First-principles data

With HSE06 + spin-orbit coupling, we obtain for p-type carriers in zinc telluride in P6₄22 a thermoelectric power at 600 K and a carrier density of 1e+21 cm⁻³ of 37 uV/K.

Calculations on n-type conduction in HfRh₃B in Pm3̄m with HSE06 + spin-orbit coupling yield a thermoelectric power at 600 K and a carrier density of 1e+18 cm⁻³ of -29 uV/K and a thermoelectric power at 600 K and a carrier density of 1e+19 cm⁻³ of -54 uV/K.